Simulation summary

## AgCd2InS4 (I-42m)
r²SCAN results
length of lattice vector a: 5.892 Å
unit-cell parameter c: 11.52 Å